| formula | case | method | remark | initial-state O 1s binding-energy shift (relative to its element's mean in the defect-free film) [eV] | initial-state O 1s binding-energy shift (relative to the same atom without the defect) [eV] |
|---|---|---|---|---|---|
| reduced-density amorphous InGaZnO4 (ρ = 4.75 g cm⁻³) | O atom (bonded to 2 In and 1 Ga; 2.93 Å from the defect) at interstitial H (charge -1; as H on metal; nearest metals In at 1.9 Å, In at 1.9 Å, Ga at 3.2 Å, Ga at 3.2 Å and Zn at 3.3 Å) | DFT-r2SCAN | not checked against measurements; a learned potential made the glass; usually not the lowest form at this charge; includes a lasting rearrangement of the glass; without the cell's charged background, about 0.2 eV higher per unit of positive charge; with the core hole its sign may differ | -0.38 | -0.25 |
| amorphous Ga-Zn oxide (Ga:Zn = 2:1) | O atom (bonded to 2 Ga and 1 Zn; 2.70 Å from the defect) at an O vacancy holding one H (charge -1; as H on metal; the missing O was bonded to 2 Ga and 1 Zn; nearest metals Ga at 1.3 Å, Ga at 2.0 Å, Zn at 2.1 Å, Ga at 3.1 Å and Ga at 3.3 Å) | DFT-r2SCAN | not checked against measurements; a learned potential made the glass; metals trap two of the electrons, and in HSE06 such forms are almost never as stable as charge +1; without the cell's charged background, about 0.2 eV higher per unit of positive charge; with the core hole its sign may differ | -0.12 | -0.13 |
| amorphous In-Ga-Zn oxide (In:Ga:Zn = 1:3:6) | O atom (of a hydroxyl; neighbours Zn at 1.98 Å (which has 4 O), In at 2.13 Å (5 O); H at 0.970 Å; 0.97 Å from the defect) at an O vacancy holding two H (charge +2; as one H on metal and a hydroxyl; the missing O was bonded to 1 Ga and 3 Zn; nearest metals Ga at 1.8 Å, Zn at 2.1 Å, Zn at 2.3 Å, Zn at 2.8 Å and Zn at 3.3 Å) | DFT-r2SCAN | not checked against measurements; a learned potential made the glass; the structure isn't a minimum in HSE06; without the cell's charged background, about 0.2 eV higher per unit of positive charge; with the core hole its sign may differ | 0.50 | 0.94 |
| In-Ga-Zn oxide (amorphous, 2:1:2 metal atomic ratio) | O atom (bonded to 2 In and 1 Ga; to 2 In, 1 Ga and 1 Zn without the defect; 2.34 Å from the defect) at an O vacancy holding one H (charge -1; as H on metal; the missing O was bonded to 2 In, 1 Ga and 1 Zn; nearest metals Zn at 1.9 Å, In at 2.0 Å, In at 2.5 Å, Ga at 2.6 Å and Zn at 3.2 Å) | DFT-r2SCAN | not checked against measurements; a learned potential made the glass; metals trap two of the electrons, and in HSE06 such forms are almost never as stable as charge +1; without the cell's charged background, about 0.2 eV higher per unit of positive charge; with the core hole its sign may differ | 0.09 | 0.40 |
| amorphous In-Ga-Zn oxide (In:Ga:Zn = 3:1:2) | O atom (bonded to 2 In and 1 Ga; 2.58 Å from the defect) at an O vacancy holding one H (charge -1; as H on metal; the missing O was bonded to 3 In; nearest metals In at 1.5 Å, In at 2.2 Å, Ga at 2.5 Å, In at 2.7 Å and In at 3.5 Å) | DFT-r2SCAN | not checked against measurements; a learned potential made the glass; it may ionize in a larger cell; metals trap two of the electrons, and in HSE06 such forms are almost never as stable as charge +1; includes a lasting rearrangement of the glass; without the cell's charged background, about 0.2 eV higher per unit of positive charge; with the core hole its sign may differ | -0.10 | 0.20 |
| In-Ga-Zn oxide (amorphous, 4:1:1 metal atomic ratio) | O atom (bonded to 3 In and 1 Zn; 3.76 Å from the defect) at interstitial H (charge -1; as H on metal; nearest metals In at 1.9 Å, In at 2.1 Å, In at 2.9 Å, In at 3.0 Å and Zn at 3.4 Å) | DFT-r2SCAN | not checked against measurements; a learned potential made the glass; usually not the lowest form at this charge; without the cell's charged background, about 0.2 eV higher per unit of positive charge; with the core hole its sign may differ | 0.13 | 0.05 |
| In-Ga-Zn oxide (amorphous, 2:1:1 metal atomic ratio) | O atom (bonded to 2 In and 2 Ga; 2.52 Å from the defect) at interstitial H (charge -1; as H on metal; nearest metals In at 1.9 Å, In at 2.0 Å, Ga at 3.2 Å, Ga at 3.3 Å and In at 3.3 Å) | DFT-r2SCAN | not checked against measurements; a learned potential made the glass; usually not the lowest form at this charge; without the cell's charged background, about 0.2 eV higher per unit of positive charge; with the core hole its sign may differ | 0.04 | -0.24 |
| amorphous GaZnO_x (Ga/Zn = 1/2) | O atom (bonded to 1 Ga and 2 Zn; to 1 Ga and 3 Zn without the defect; 3.17 Å from the defect) at an O vacancy holding two H (charge 0; as two H on metals; the missing O was bonded to 1 Ga and 3 Zn; nearest metals Zn at 1.6 Å, Ga at 1.9 Å, Zn at 1.9 Å, Zn at 3.0 Å and Zn at 3.2 Å) | DFT-r2SCAN | not checked against measurements; a learned potential made the glass; with the core hole its sign may differ | -0.26 | 0.00 |